## GaNi4Ca2Si3 in P-4m2
r²SCAN results
main component V_zz of the EFG tensor at Ca: 1.07 ×10²¹ V/m²
asymmetry parameter of the electric field gradient at Ca: 0.16
Ca quadrupolar coupling constant C_Q (absolute value): 1.06 MHz
highest ν_NQR(Ca): 0.226 MHz
main component V_zz of the EFG tensor at Ga: -3.43 ×10²¹ V/m²
asymmetry parameter of the electric field gradient at Ga: 0.00

## Sn2BiAgSe4 in P2/m
r2SCAN+rVV10 results
maximum ρλ over the transport axes: 190 ×10⁻¹⁶ Ω m²

## SnCa2S4 in Pbam
r²SCAN results
electron effective mass m*: 0.36 m_e

## ThSrLi2Se4 in P2/m
r2SCAN+rVV10 results
conduction-band effective mass at 2° from [101]: 0.50 m_e
electron mass parallel to the b-axis: 0.54 m_e
conduction-band effective mass at 2° from [10−1]: 2.6 m_e